[r2SCAN] MnNi₃ in I4/mmm, (1 0 0) surface plane, film 5.2 angstroms in thickness (remark: not the ground state): work function Φ = 4.7 eV
[LDA] FeIrPt₆ in I4/mmm, (1 0 0) surface plane, film 9.6 angstroms in thickness: work function Φ = 5.7 eV